Computed values

r2SCAN+rVV10 gives HfO₂ + 6.25 at.% Si (cation basis), orthorhombic Pbca, antipolar (clamped to the polar phase's (111) plane at +3% biaxial strain, in its own lowest orientation, one quasi-random Hf30Si2O64 cell) a mean Bader charge of Si of 3.27 e, a mean Bader charge of Hf of 2.73 e and a mean Bader charge of O of -1.38 e.
r2SCAN+rVV10 gives the tetragonal P42/nmc phase of ZrO₂ in which silicon replaces 12.5% of the cations and fills consecutive cation planes normal to the polar phase's a axis one at a time (stress-free, Zr28Si4O64 cell) (remark: the tetragonal cell is distorted, and is tetragonal only on average) a mean Bader charge of Si of 3.30 e, a mean Bader charge of Zr of 2.70 e and a mean Bader charge of O of -1.39 e.
r2SCAN+rVV10 predicts that Hf₀.₅Zr₀.₅O₂ + 6.25 at.% Si (cation basis), orthorhombic Pbca, antipolar (clamped to the polar phase's (001) plane at -2% biaxial strain, in its own lowest orientation, one quasi-random Hf15Zr15Si2O64 cell) has a mean Bader charge of Si of 3.28 e, a mean Bader charge of Hf of 2.73 e, a mean Bader charge of Zr of 2.69 e and a mean Bader charge of O of -1.37 e.